r2SCAN run on Cu (fcc) sigma-3 (111)[1-10] symmetric tilt grain boundary containing Zn, one solute per 0.66 nm² of boundary area (remark: not checked against measurements) finished: free-surface segregation energy from a substitutional site in bulk Cu (negative if bound) (solute at its most stable site on either fracture surface) = -0.25 eV